Calculated properties

Within HSE, a substitutional Pd impurity at the Hf site (Pd_Hf) in monoclinic hafnia (space group P2₁/c, No. 14) (charge +2, spin 1, about C1 symmetry, nucleus: Hf with 7 O at 2.02 to 2.29 Å, 2.29 Å from the atom with the most spin) (remark: hardly checked against measurements for such a metal; the isotropic part lacks core polarization) is found to have a hafnium-177 hyperfine interaction tensor eigenvalue closest to zero of -13.2 MHz, a hafnium-177 hyperfine interaction tensor eigenvalue with the middle absolute value of -14.1 MHz and a hafnium-177 hyperfine interaction tensor eigenvalue farthest from zero of -15.0 MHz. Within HSE, F on O's site next to Y on Hf's site in HfZrO4 (space group Pc) (polar orthorhombic phase, Hf and Zr in alternate (001) planes, charge -1, spin 1/2, on the O site with 1 Hf and 2 Zr at a mean 2.11 Å, about C1 symmetry, nucleus: Hf with 7 O at 2.05 to 2.25 Å, 3.23 Å from the atom with the most spin) (remark: hardly checked against measurements for such a metal; this charge is never the stable one; the isotropic part lacks core polarization) is found to have a hafnium-177 hyperfine interaction tensor eigenvalue closest to zero of -1.79 MHz, a hafnium-177 hyperfine interaction tensor eigenvalue with the middle absolute value of -10.2 MHz and a hafnium-177 hyperfine interaction tensor eigenvalue farthest from zero of -12.4 MHz. A complex of a Si antisite on the Hf site and a Si antisite on the Hf site (Si_Hf–Si_Hf) in zircon-type hafnium silicate (charge +1, spin 1/2, about C1 symmetry, nucleus: Hf with 8 O at 2.07 to 2.30 Å, 4.23 Å from the atom with the most spin) was studied in HSE (remark: the isotropic part lacks core polarization), where its hafnium-177 hyperfine interaction tensor eigenvalue closest to zero equals -1.02 MHz, its hafnium-177 hyperfine interaction tensor eigenvalue with the middle absolute value equals -1.36 MHz and its hafnium-177 hyperfine interaction tensor eigenvalue farthest from zero equals -1.45 MHz.